Simulation summary

| formula | symmetry | system | method | remark | isotropic ⁷³Ge hyperfine coupling a [MHz] | axial ⁷³Ge hyperfine coupling b (A∥ = a + 2b) [MHz] |
|---|---|---|---|---|---|---|
| diamond-cubic Ge | Fd-3m | B on Ge's site next to S on Ge's site, at the measured lattice, charge 0, spin 1/2, about Cs symmetry, nucleus: Ge with 4 Ge at 2.44 to 2.45 Å, 3.95 Å from the atom with the most spin | r²SCAN on HSE06 geometries | the isotropic part lacks core polarization | -21.0 | -1.92 |
| alpha-Al$_{2}$O$_{3}$ | - | O-Ge pair ($\mathrm{O_{i}}$–$\mathrm{Ge_{Al}}$), charge 0, spin 1/2, about C1 symmetry, nucleus: Ge with 6 O at 1.83 to 2.03 Å, part of the defect, 2.77 Å from the atom with the most spin | PBEsol on HSE06 geometries | this charge is never the stable one; the isotropic part lacks core polarization | 8.59 | 0.18 |
| alpha-quartz GeO2 | P3121 | S on O's site, charge +1, spin 1/2, about C1 symmetry, nucleus: Ge with 3 O at 1.72 Å and 1 S at 2.26 Å, 2.26 Å from the atom with the most spin, mean of 2 alike | PBEsol on HSE06 geometries | a lower, rearranged state exists; the isotropic part lacks core polarization | 8.60 | 0.41 |
| zinc-blende SiGe | F$\bar{4}$3m, cubic | Co substitutional on Si (CoSi), an ordered alloy, charge -1, spin 1, about Cs symmetry, nucleus: Ge with 1 Co at 2.36 Å and 3 Si at 2.39 to 2.40 Å, 2.36 Å from the atom with the most spin | HSE | the isotropic part lacks core polarization | -12.0 | -0.55 |
| cubic diamond (C) | - | C-Ge pair ($\mathrm{C_{i}}$–$\mathrm{Ge_{C}}$), charge -1, spin 1/2, about Cs symmetry, nucleus: Ge with 5 C at 1.80 to 2.08 Å, part of the defect, 2.43 Å from the atom with the most spin | DD-PBE0 on HSE06 geometries | the isotropic part lacks core polarization | -1.02 | -0.15 |
| m-ZrO$_{2}$ | - | La-Ge pair (LaZr–GeZr), charge 0, spin 1/2, about C1 symmetry, nucleus: Ge with 6 O at 1.87 to 2.03 Å, part of the defect, 2.92 Å from the atom with the most spin | PBEsol on HSE06 geometries | a lower, rearranged state exists; the isotropic part lacks core polarization | 4.83 | 0.12 |
| wurtzite AlN | - | S-Ge pair (SN–GeAl), charge +1, spin 1/2, about Cs symmetry, nucleus: Ge with 3 N at 1.90 to 1.91 Å and 1 S at 2.34 Å, part of the defect and with the most spin | r²SCAN on HSE06 geometries | this charge is never the stable one; the isotropic part lacks core polarization | -312 | -17.3 |